- diamond cubic Si [Fd-3m], interstitial B, charge -1: r2SCAN meta-GGA (remark: such values missed their lab check; one k-point can split like atoms by about 0.3 eV; the frozen core may make Si's shifts 10 to 20% too large) initial-state ΔEB(Si 2p), defective minus perfect crystal, for a single atom 4.3 Å from the defect centre (lower signed value of 2 site types there) -0.40 eV, initial-state Si 2p core-level binding energy shift relative to the pristine crystal for an atom 4.3 Å from the defect center (higher value of 2 inequivalent site types at that distance) -0.23 eV, initial-state chemical shift of the silicon 2p binding energy for one atom 5.9 Å from the centre of the defect, referenced to the perfect lattice -0.39 eV, initial-state chemical shift of the silicon 2p binding energy for one atom 6.4 Å from the centre of the defect, referenced to the perfect lattice -0.29 eV